First-principles data

Pb3Th in Pm-3m, no. 221
functional: phonons alone in r2SCAN, at 300 K
electron mean free path at 300 K: 4.1 nm

LaIr2Si2N in I4/mmm
functional: phonons alone in PBEsol, at 300 K
electron mean free path at 300 K: 5.8 nm

Nb2PN in P63/mmc, no. 194
functional: phonons alone in PBEsol, at 300 K
electron mean free path at 300 K: 1.8 nm

SnSc in I41/amd, no. 141
functional: phonons alone in PBEsol, at 300 K
electron mean free path at 300 K: 13.7 nm

Sr2RhH4 in I4/mmm
functional: phonons alone in PBEsol, at 300 K
electron mean free path at 300 K: 14.0 nm

Heusler SnPd2Sc in Fm-3m, no. 225
functional: phonons alone in r2SCAN, at 300 K
electron mean free path at 300 K: 3.8 nm

LiPtH2 in P4/mmm
functional: phonons alone in PBEsol, at 300 K
electron mean free path at 300 K: 20.3 nm

Rh2BaGe2 in I4/mmm, no. 139
functional: phonons alone in PBEsol, at 300 K
electron mean free path at 300 K: 14.7 nm

Zr3N2 in Immm, no. 71
functional: phonons alone in PBEsol, at 300 K
electron mean free path at 300 K: 6.4 nm

SnLaLiSi in Cmcm, no. 63
functional: phonons alone in PBEsol, at 300 K
electron mean free path at 300 K: 13.4 nm

LaRuSi2 in P21/m
functional: phonons alone in r2SCAN, at 300 K
electron mean free path at 300 K: 5.7 nm

HgPt3 in P4/mmm, no. 123
functional: phonons alone in PBEsol, at 300 K
electron mean free path at 300 K: 6.9 nm